{"formula": "clean monoclinic HfO₂(001) surface", "case": "C atom (bonded to H, 2 C and Co; one of 5 alike) of intact adsorbed CoCp(CO)2, coverage 0.95 per nm²", "xc": "r2SCAN ΔSCF on r2SCAN+rVV10 geometries", "remark": "not checked against measurements; the surface is metastable, as it has a lower form; a bond of the surface opens", "initial-state part of the C 1s shift (relative to C bonded to H, 2 C and Co in gaseous CoCp(CO)2) [eV]": 0.34}